First-principles data

At the r²SCAN level, Ta4VB2As (space group I4/mcm) shows an E_f of -0.8 eV atom⁻¹. According to r2SCAN+U, Mo2Si2O7 (space group Fdd2) has an E_f of -2.5 eV atom⁻¹.